DFT results

Q: What does r2SCAN+rVV10 give for cubic CoIr₂S₄ (space group #227)?
A: The bulk modulus K is 115 GPa.

Q: What does r2SCAN give for HgCdTe2 (space group I-42d)?
A: The bulk modulus K is 40 GPa.

Task: estimate the r2SCAN+U result for orthorhombic CdCu₂O₄Pt (space group #65).
Answer: bulk modulus K 160 GPa

Task: estimate the r2SCAN result for rhombohedral CHf₂Hg (space group #166).
Answer: bulk modulus K 144 GPa